Computed values

DFT-LDA run on Sc4As2BiSb in R-3m, superlattice, 1/1 stacking finished: density of states within about 0.4 eV of the Fermi level = 0.259 states/eV per atom
MACE-MPA-0 (machine-learned potential) run on Pd2B in Pnnm finished: energy of formation = -0.27 eV/atom
GGA-PBEsol run on LaFeAl3 in Pm-3m finished: volume = 18.7 Å³/atom
PET-OMat-S+D3(BJ) (machine-learned potential) run on Ca2In2S5, sheet, two layers, turned 180°, S over S finished: binding energy of the two layers = 0.161 J/m²